Computed values

1. clean Cu(111), surface Cu atom (bonded to 9 Cu, and to Cl of the adsorbate; level with the adsorbate-free surface's top heavy atom; one of 3 alike) beside reacted ZnCl2 (split into ClZn (on Cu) and Cl (on Cu)), coverage 1.14 per nm²: PBEsol ΔSCF on r2SCAN+rVV10 geometries (remark: its lab check passed, but had no case like this; other products may be lower) Cu 2p3/2 core-level binding energy relative to EF (calibrated against one experimental peak) 932.57 eV, ΔEB(Cu 2p3/2) relative to the substrate line -0.24 eV